Simulation summary

According to r²SCAN+U shifted to the HSE06 gap, MnInF5 (C2/c) has an absorption threshold for vertical transitions at α = 1 μm⁻¹ of 4.52 eV, a theoretical absorption onset relative to the band gap of 0.78 eV, an absorption threshold for vertical transitions at α = 10 μm⁻¹ of 7.43 eV, a direct-transition absorption coefficient α(589 nm) of 0.00 per μm and an ideal solar conversion efficiency of a 0.5 micron thick PV cell without phonon-assisted absorption of 0.0 %.